{"compound": "CaGa2O4", "space_group": "P21/c", "system": "La on Ca's site, site 4e at -0.0 0.21 0.13, in the growth that favours it most", "method": "r2SCAN with HSE06 band edges", "defect formation energy ΔHD,q (q = +1, EF = EV) [eV]": -3.43, "defect formation energy ΔHD,q (q = 0, EF = EV) [eV]": 1.40}